| compound | symmetry | case | functional | Bader charge of N (one atom 3.5 Å from the defect's centre) [e] | Bader charge of Si (one atom 3.6 Å from the defect's centre) [e] | Bader charge of Si (one atom 3.8 Å from the defect's centre) [e] | Bader charge of N (one atom 4.0 Å from the defect's centre) [e] | Bader charge of N (mean over 2 atoms 4.4 Å from the defect's centre) [e] | Bader charge of Si (one atom 4.8 Å from the defect's centre) [e] |
|---|---|---|---|---|---|---|---|---|---|
| beta-Si3N4 | P63/m | C on Si's site next to P on Si's site, charge -1 | r2SCAN | -2.25 | 3.08 | 3.07 | -2.31 | -2.31 | 3.08 |